Calculations on trigonal SnGe2 in P-3m1 with PBEsol (remark: doubtful) yield a density of states within about 0.4 eV of the Fermi level of 0.096 states/eV per atom.

Calculations on hexagonal W2AlN in P63/mmc with PBEsol yield a density of states within about 0.2 eV of the Fermi level of 0.510 states/eV per atom.

Calculations on cubic ordered Mg0.5Cd0.5In2O4 in F-43m with r2SCAN (remark: doubtful) yield a hole mass (harmonic mean over directions) of 9.150 m_e.

Calculations on rhombohedral ordered In1.5Ga0.5O3 in R3 with SevenNet-0 (machine-learned potential) yield a volume of 12.4 Å³/atom.

With HSEsol, we obtain for the trigonal B3As2Sb(11-20) surface in P3m1 (3.5 Å slab) an ionization potential of 5.77 eV.

Calculations on an antimony substitutional in a sheet of P (5.56% Sb doping) with revTPSS (remark: doubtful) yield an ionization potential of 6.19 eV.

With HSEsol, we obtain for an isolated sheet of tetragonal Bi2OS2 in P4/nmm (1L) an ionization potential of 5.39 eV.

Calculations on a neutral silicon-on-cobalt antisite defect in tetragonal LaCoSi in P4/nmm (simulation box of 24 atoms) with PBEsol yield a mean outward shift of the defect site's first shell of neighbours of 0.106 Å and a largest shift of a host atom of 0.112 Å.

Calculations on phosphorus at the tellurium position (site 3 of 4) in monoclinic ordered CdSe0.2Te0.8 in Cm (1 in every 12 substituted) with PBE yield a substitution energy of 1.53 eV.

With PBE, we obtain for a (110) thin film of V2CB (~8 Å thick ({100} of the parent cubic lattice), outermost V replaced by Cr) (remark: doubtful) a magnetic moment of 0.04 μB/atom.

With PBE, we obtain for trigonal SnGe2SeTe2 in P3m1 a lattice constant a of 4.237 Å and a lattice constant c of 10.97 Å.

Calculations on molybdenum at the iron position in tetragonal Ni3Fe in I4/mmm (1 in every 8 substituted) with MACE-MPA-0 (machine-learned potential) yield a substitution energy of 0.27 eV.

With optB88-vdW, we obtain for the stage-1 LiC6(10-10) surface (3.7 Å slab) (remark: doubtful: it includes the strain energy of another functional's geometry) a surface energy of 3.70 J/m2.

Calculations on a neutral arsenic monovacancy (site 2 of 5) in trigonal Ga3Al3As5Sb in P3m1 (simulation box of 48 atoms) with r2SCAN (remark: doubtful: the moment doesn't fit the electron count, so bands are partly filled on this k-mesh) yield a net spin moment of the cell of 0.770 μB and a largest spin moment on one atom of 0.051 μB.

Calculations on TiBrCl3 in P1 with MACE-MPA-0 (machine-learned potential) (remark: doubtful: it includes the strain energy of another functional's geometry) yield an energy of mixing from TiCl4 and TiBr4 in the C2/c structure of -2.075 meV/atom.

With r2SCAN, we obtain for a neutral oxygen self-interstitial in thortveitite-type Mg2As2O7 (simulation box of 33 atoms) a largest shift of a host atom of 0.455 Å.